First-principles data

NaZn₂GaO₄ (I-42m) by PBEsol => Θ_D (elastic) 388.2 K
Ge₃Si₂C (I-4m2) by BEEF-vdW => Θ_D (elastic) 482.4 K
Pd₆In₃Ti₂Ga (Cmmm) by PBEsol => Θ_D (elastic) 280.8 K
ordered Mg₀.₂Cd₀.₈Se (R3m) by HISS => Θ_D (elastic) 204.6 K
BaCuSnSb (Cmcm) by PBEsol => Θ_D (elastic) 211.6 K
ordered In₀.₂₅Ga₀.₇₅Sb (I-42m) by PBEsol => Θ_D (elastic) 235.7 K
LaLuO₃ (P-6m2) by PBEsol => Θ_D (elastic) 314.0 K
Al₂B₃N₄As (Imm2) by PET-OMAD-S (machine-learned potential) => Θ_D (elastic) 957.7 K
Sr₂SbSnAs (P2₁/m) by PBEsol => Θ_D (elastic) 166.6 K
CrRh4CuGa2 (P4/mmm) by PBEsol => Θ_D (elastic) 389.3 K
Na₈SeO₃ (Pm-3m) by PBEsol => Θ_D (elastic) 368.2 K
TaZn₂Si (P4/mmm) by HSE06 => Θ_D (elastic) 342.7 K
ZrTiPd (I4mm) by PBEsol => Θ_D (elastic) 310.1 K
Nb₂Sn (Cmmm) by HSE06 => Θ_D (elastic) 333.9 K
Be₂HgZnTe₄ (P3m1) by PBEsol => Θ_D (elastic) 220.4 K
CdB₂ZrS₃O₃ (P1) by PBEsol => Θ_D (elastic) 302.5 K